Simulation summary

crystal & space group & case & theory & remark & computed band gap [eV] \\
\hline
MgPd2Ag & P4/mmm, no. 123 & cell parameters taken from MgPd2Zn & HSE12s & - & 0.00 \\
MgCa3O4 & Cmmm, no. 65 & - & PBEsol & - & 3.81 \\
NaO2F2 & C2/m, no. 12 & - & vdW-DF3-opt2 & - & 0.00 \\
Bi3GaO & Pm-3m, no. 221 & - & PBEsol & - & 0.00 \\
RuPdO2 & R-3m & - & HISS+SOC & - & 0.00 \\
ordered PbSe0.8Te0.2 & R-3m, no. 166 & 8 GPa & optB88-vdW & doubtful: the gap is so narrow that the bands may be crossed or inverted & 0.11 \\
CrIr3 & Pm-3m & +0.75% biaxial strain in the (110) plane & PBEsol+DMFT & - & 0.00 \\
Hg2Zn2Se3Te & Cm & -2.4% biaxial strain in the (001) plane & r²SCAN & - & 0.19 \\
Ag2AuCoO4 & Pm, no. 6 & - & LDA & doubtful: the gap is so narrow that the bands may be crossed or inverted & 0.10 \\
Pb2ZnO2Br2 & C2/m, no. 12 & - & LDA & - & 2.07 \\
PbSnTe2 & R3m, no. 160 & uniaxially strained by +1.2% along [1-100] & r²SCAN+rVV10 & - & 0.34 \\
Na2RhO2F & P-3m1 & - & HSE06 & - & 3.46 \\
Ru4Cu3NiP4 & P-43m & - & HSEsol & - & 0.00 \\
ScTiRe4 & F-43m, no. 216 & - & LDA+SOC & - & 0.00 \\
In3NAsSb & P3m1, no. 156 & - & HSE06 & - & 0.00 \\
NaBaAgSnTe4 & I-4, no. 82 & - & HSE06 & - & 1.21 \\